DFT results

Calculations on interstitial F at the coherent interface of C54 TiSi2(001) with O-terminated α-quartz SiO2(0001) (most stable interstitial site, one solute atom per 0.59 nm², matched at 1:1 surface cells, rotated by 0.1°, SiO2 strained by -2.9% and -3.4%, with a the shortest axis and c the longest) with r2SCAN meta-GGA (remark: not checked against measurements; an idealized interface, with no sites tried inside the SiO2) yield a ΔE_seg (bulk interstitial reference in TiSi₂, negative = segregation favored) of -3.74 eV.
Calculations on a Zn atom (bonded to 4 O; 1.87 Å from the defect) at an O vacancy (charge +2; the missing O was bonded to 2 Ga and 1 Zn; nearest metals Ga at 1.9 Å, Zn at 1.9 Å, Ga at 2.0 Å, Zn at 3.2 Å and Zn at 3.3 Å) in amorphous InGaZnO4 (cooled at 3 K/ps) with LAK on r2SCAN geometries (remark: such values missed their lab check; a learned potential made the glass) yield a ⁶⁷Zn NQCC (C_Q) of 19.8 MHz.
With ωB97M-V/SMD//B3LYP-D4, we obtain for the first transition state in the aqueous cleavage of the Si-O bond of Si(OH)3-OSi(OH)3 (a cluster model of SiO2) by water (helped by NH3) (3 further explicit waters, etchant at 1 mol/L, associative path; at this point: Si-O forms and H transfer) a WBI of the Si–O bond to the leaving group of 0.67, a q_IAO(central Si) of 1.89 e, an IAO charge q(O) of the leaving atom of -1.02 e and a Wiberg index for the partially formed Si-O bond of 0.32.
With PBE0-D3(BJ)/SMD//B3LYP-D4, we obtain for H₃PO₄ + Si(OH)₃(OSiF₃) → Si(OH)₃(OP(O)(OH)₂) + SiF₃(OH) in water (solutes in molecular (undissociated) form, 1 M in pure water, implicit solvation only) (remark: checked against only a few measurements) a Gibbs free energy change for the reaction at 25 °C of 6.8 kJ/mol.
With PBE0-D3(BJ)//ωB97X-D3(BJ), we obtain for the gas-phase dissociative electron attachment e⁻ + Ni(EtCp)(OH) → Ni(OH)⁻ + EtCp (remark: not checked against measurements; a ground state's spin is unsure) a 0 K thermochemical threshold energy of 2.35 eV.
With optB88-vdW//r2SCAN+rVV10, we obtain for the reaction HfCp2Cl2 → Hf(C5H5)2Cl* + Cl* (HfCp2Cl2 = dichlorobis(cyclopentadienyl)hafnium) on bare Ru(0001) surface (1.01 nm² surface unit cell) (remark: not checked against measurements; other bonds change too) a ΔE, separated reactants → adsorbed products of -1.97 eV.
With CCSD(T)//PBE0-D3(BJ), we obtain for the gas-phase reaction SbH2(OtBu) → SbH + tBuOH (remark: not checked against measurements) a ΔH_rxn at 298 K of 85.7 kJ/mol.
With DD-PBE0 on HSE06 geometries, we obtain for Tc substituting for Si in alpha-quartz silicon dioxide (#154) (charge +2, spin 1/2, about C2 symmetry, nucleus: Si with 4 O at 1.58 to 1.73 Å, 3.26 Å from the atom with the most spin, mean of 2 alike) a local spin population from Voronoi analysis of 0.004 electrons.
With CCSD(T)//ωB97X-D3(BJ), we obtain for the gas-phase ion-pair formation e⁻ + SiH2(nPr) → SiH(nPr)⁺ + H⁻ + e⁻ (remark: not checked against measurements) a 0 K thermochemical threshold energy of 10.09 eV.
With r2SCAN meta-GGA, we obtain for a N interstitial in c-indium(III) oxide a Q_Bader(N), q = +3 of 0.47 e, a Q_Bader(N), q = +2 of 0.14 e, a Q_Bader(N), q = +1 of -0.21 e and a Q_Bader(N), q = 0 of -0.58 e.
Calculations on the reaction Si-O + H2 → Si-H + H-O of one molecule with one Si-O bond in borophosphosilicate glass with three B and two P to 14 Si (modelled as Si28B6P4O75) (at one 1.62 Å bond picked as typical, with the attacked Si bonded to 4 O, and the leaving O to 2 Si at an angle of 136° to the bond) with r2SCAN+rVV10 (remark: this method missed its lab check on reaction energies; the glass is a bond-switching model) yield an energy of reaction from the separated gas molecule and glass, negative when energetically favored of 1.25 eV.
With DFT (PBEsol), we obtain for randomly distributed N interstitials in rhodium metal (#225) (defect-to-lattice-site ratio 5.8:100) a root-mean-square displacement of atoms from their ideal lattice positions of 0.07 angstrom, a largest principal strain against the perfect crystal at equal volume (in any cell, uncertain by up to 2 points) of 0.1 % and an average interstitial–Rh coordination number of 6.
Calculations on an unsupported 8-cation-layer (101) slab cleaved from ferroelectric o-HfO₂ (Pca21) (polar c axis, 1 O adsorbed as peroxide per 36 Å² cell on each surface) with HSE06 on r2SCAN+rVV10 geometries (remark: not checked against measurements) yield an energy of the parent bulk crystal relative to the bulk monoclinic (P21/c) phase of 72.4 meV per cation.
With CCSD(T)//PBE0-D3(BJ), we obtain for the gas-phase reaction Si(vinyl)(NMe2)3 → Si(NMe2)3 + vinyl (remark: not checked against measurements) a bond dissociation energy at 298 K (as an enthalpy) of 422.7 kJ/mol.
Calculations on gaseous ZrF4(PMe3) (name: tetrafluoro(trimethylphosphine)zirconium) with ωB97X-D3(BJ) yield a zero point energy (ZPE) of 3.352 eV.
Calculations on Te on a lattice site complexed with a Cl interstitial in diamond cubic silicon (#227) (charge +1, C1 but nearly Cs symmetry, atom: the defect's Cl, with 1 Si and 1 Te as neighbours) with r2SCAN meta-GGA (remark: may depend on the cell's size and k-points) yield an on-site force constant along the stiffest axis (all other atoms fixed) of 21.8 eV/Å², a second-largest eigenvalue of the single-atom Hessian (all other atoms frozen) of 2.62 eV/Å² and a minimum principal value of the onsite force-constant tensor Φ_ii (all other atoms clamped) of 0.40 eV/Å².
With transition-state theory on rev-vdW-DF2//r2SCAN+rVV10, we obtain for the reaction N-H* + Ru(tmm)(CO)3 → N-Ru(CO)3(tmm·H)* (Ru(tmm)(CO)3 = tricarbonyl(trimethylenemethane)ruthenium) at a full inhibitor layer of benzotriazole (bound by benzotriazole + NH2* → C6H4N3* + NH3; 3.4 per nm²), less one molecule per cell, on NH₂/NH-terminated amorphous Si₃N₄ (4.3 NH₂/nm², 4.3 NH/nm²) (A = 1.16 nm², P = 10 Pa) (remark: not checked against measurements; from a constrained structure, not a true saddle; its edge-sharing tetrahedra may be unusually reactive; one patch of a glass that a learned potential made; the slab has a lower form; the true top may be higher; with estimated vibrations) a log k (base 10, k in s⁻¹) for the surface reaction from the adsorbed state at 250 °C of -0.4.
With r2SCAN-D4/SMD//B3LYP-D4, we obtain for the Si–N bond-breaking reaction of Si(OH)₃-NH₂ (a cluster representing silicon nitride) with F⁻ and NH₄⁺ in water (1 M pre-complexed etchant, +3 explicit H2O, associative route) (remark: this method missed its lab check) a complexation free energy at 25 °C (reactant complex minus separated reactants) of 9.8 kJ/mol, a G(TS1) − G(separated reactants) for Si–F bond formation with H transfer at 25 °C of 29.9 kJ/mol, a G(adduct intermediate) − G(separated reactants) at 25 °C of -20.5 kJ/mol, a Gibbs free energy of TS2 (Si–N bond cleavage) relative to the separated reactants at 25 °C of -8.6 kJ/mol and a ΔG_PC relative to isolated reactants (T = 25 °C) of -32.3 kJ/mol.
Calculations on a surface Al atom (bonded to 6 Ru and 3 Al, and to 2 C and Cr of the adsorbate; 0.1 Å below the adsorbate-free surface's top heavy atom) beside reacted Cr(CO)6 (split into C5CrO5 (on Al and Ru) and CO (on Al and Ru)) on clean (110)-oriented RuAl surface (at a coverage of 1.00/nm²) with RPBE ΔSCF on r2SCAN+rVV10 geometries (remark: its lab check passed, but had no case like this; other products may be lower) yield an aluminum 2p3/2 core-electron binding energy shift (ΔCEBE) from the same level in the substrate of 0.64 eV.
Calculations on the reaction Ru(tmm)(CO)3 → Ru(tmm)(CO)2* + CO (Ru(tmm)(CO)3 = tricarbonyl(trimethylenemethane)ruthenium) on amorphous Ta₂O₅ surface bearing 4.7 OH groups per nm² (1.27 nm² surface unit cell) with r2SCAN+rVV10 (remark: one patch of a glass that a learned potential made; the slab has a lower form) yield a length of the new Ru-O bond in the product of 2.22 angstrom.
With ωB97M-V//PBE0-D3(BJ), we obtain for the gas-phase reaction Mo(CO)5(py) → Mo(CO)4(py) + CO (py: pyridine) (remark: this method missed its lab check) a bond dissociation energy at 298 K (as an enthalpy) of 143.7 kJ/mol, a ΔG_rxn at 298 K and 1 bar of 93 kJ/mol, a ΔG_rxn at 500 K and 1 bar of 57 kJ/mol and a ΔG_rxn at 700 K and 1 bar of 21 kJ/mol.
Calculations on an adlayer of C2H4 on Si-terminated IrSi(011) (axes b < a < c) (1.57 nm² cell) with RPBE//rev-vdW-DF2 (remark: not checked against measurements; a forced packing, past saturation) yield an average binding energy per adsorbate at 6.4 per nm², with negative meaning bound of 0.07 eV and an average binding energy per adsorbate at 7.6 per nm², with negative meaning bound of 0.79 eV.
Calculations on the reaction O-[C3H9Si]* + MoCl5 → O-MoCl4* + [C3H9Si]Cl at a full inhibitor layer of (dimethylamino)trimethylsilane (bound by SiMe3(NMe2) + H* → SiC3H9* + C2H7N; 2.8 per nm²), less one molecule per cell, on OH-covered Cu₂O(100) (5.6 bridging OH per nm²), a model for native Cu oxide (A = 1.43 nm², P = 10 Pa) with transition-state theory on r2SCAN+rVV10 (remark: not checked against measurements; an unconfirmed saddle; other bonds change too; with estimated vibrations) yield a common logarithm of the net per-site reaction rate in s⁻¹ at 250 °C, competition from other reactions ignored of -10.3, a common logarithm of the net per-site reaction rate in s⁻¹ at 400 °C, competition from other reactions ignored of -5.2 and a common logarithm of the net per-site reaction rate in s⁻¹ at 550 °C, competition from other reactions ignored of -1.9.
With ωB97M-V//ωB97X-D3(BJ), we obtain for the metathesis reaction BCl₃ + BH₃ → BHCl₂ + BH₂Cl in the gas phase (remark: not checked against measurements) a Δ_rH(298 K) of -25.3 kJ/mol, a reaction free energy ΔG at 100 °C and 1 bar of -34.4 kJ/mol, a reaction free energy ΔG at 200 °C and 1 bar of -36.6 kJ/mol, a reaction free energy ΔG at 300 °C and 1 bar of -38.7 kJ/mol and a reaction free energy ΔG at 400 °C and 1 bar of -40.8 kJ/mol.